First-principles data

r2SCAN+D3(BJ) predicts that barium hexafluorotitanate (#166) (+2.4% strain applied along the [11-20] axis) (remark: without LO-TO splitting) has a highest zone-center phonon frequency of 618 cm⁻¹.
PET-MAD-S 1.6+D3(BJ) (machine-learned potential) predicts that Be4Te3Se (Amm2) (remark: without LO-TO splitting) has a highest zone-center phonon frequency of 525 cm⁻¹.
PBEsol gives FeNbF6 (Fm-3m) (-1% biaxial strain in the (001) plane) (remark: without LO-TO splitting) a highest zone-center phonon frequency of 575 cm⁻¹.
HSE06 predicts that BaLi<sub>2</sub>AgZn (#107) (remark: without LO-TO splitting) has a highest zone-center phonon frequency of 271 cm⁻¹.
r2SCAN+rVV10 gives ZnP2 (P-3m1) (on the lattice of HgP2) (remark: without LO-TO splitting) a highest zone-center phonon frequency of 529 cm⁻¹.
PBEsol gives SrCaPt<sub>3</sub>Zn (#160) (remark: without LO-TO splitting) a highest zone-center phonon frequency of 228 cm⁻¹.
CHGNet 0.3.0 (machine-learned potential) gives DyFe2O6 (P-31m) (remark: without LO-TO splitting) a highest zone-center phonon frequency of 576 cm⁻¹.
optPBE-vdW gives diyttrium carbide electride (#166) (+4.5% shear, axes [11-20] and [1-100]) (remark: without LO-TO splitting) a highest zone-center phonon frequency of 390 cm⁻¹.
SevenNet-0 (machine-learned potential) predicts that Cu2AlBS4 (I-4) (+1.6% biaxial strain in the (001) plane, other dimensions held) (remark: without LO-TO splitting) has a highest zone-center phonon frequency of 537 cm⁻¹.
PET-OMat-S+D3(BJ) (machine-learned potential) gives La2S2Se (Immm) (remark: without LO-TO splitting) a highest zone-center phonon frequency of 269 cm⁻¹.
r2SCAN predicts that ordered Sc<sub>0.25</sub>In<sub>0.25</sub>Al<sub>0.5</sub>N (#12) (under biaxial strain of +0.8% in the (100) plane) (remark: without LO-TO splitting) has a highest zone-center phonon frequency of 664 cm⁻¹.
r2SCAN+D3(BJ) predicts that SnMo3S2Se6 (P3m1) (remark: without LO-TO splitting) has a highest zone-center phonon frequency of 425 cm⁻¹.
r2SCAN predicts that wurtzite magnesium telluride (remark: without LO-TO splitting) has a highest zone-center phonon frequency of 266 cm⁻¹.
PBEsol gives AuRhO2 (P63/mmc) (remark: without LO-TO splitting) a highest zone-center phonon frequency of 638 cm⁻¹.
rVV10 gives VN<sub>2</sub>S<sub>6</sub> (#146) (under biaxial strain of +1.5% in the (0001) plane) (remark: without LO-TO splitting) a highest zone-center phonon frequency of 686 cm⁻¹.
r2SCAN gives CoSnCl<sub>5</sub>F (#1) (under 1 GPa) (remark: without LO-TO splitting) a highest zone-center phonon frequency of 418 cm⁻¹.
r2SCAN gives LaNi<sub>2</sub>Ga (#166) (remark: without LO-TO splitting) a highest zone-center phonon frequency of 245 cm⁻¹.
HSE06 predicts that Ga<sub>2</sub>SbSe<sub>4</sub> (#87) (fixed Ga<sub>2</sub>SbS<sub>4</sub> cell) (remark: without LO-TO splitting) has a highest zone-center phonon frequency of 297 cm⁻¹.
r2SCAN+D3(BJ) predicts that Na<sub>2</sub>ZnSiSe<sub>4</sub> (#121) (remark: without LO-TO splitting) has a highest zone-center phonon frequency of 421 cm⁻¹.
LDA gives NiCoO<sub>2</sub> (#166) (under biaxial strain of +3.6% in the (0001) plane) (remark: without LO-TO splitting) a highest zone-center phonon frequency of 744 cm⁻¹.
SevenNet-0 (machine-learned potential) predicts that YCu<sub>4</sub>Zn<sub>2</sub> (#139) (under biaxial strain of +2.25% in the (001) plane) (remark: without LO-TO splitting) has a highest zone-center phonon frequency of 252 cm⁻¹.
r2SCAN predicts that MgScZnNi (F-43m) (remark: without LO-TO splitting) has a highest zone-center phonon frequency of 282 cm⁻¹.
HSE06 gives lithium zirconate (#65) (remark: without LO-TO splitting) a highest zone-center phonon frequency of 649 cm⁻¹.
PBEsol predicts that YHfGe (#129) (remark: without LO-TO splitting) has a highest zone-center phonon frequency of 181 cm⁻¹.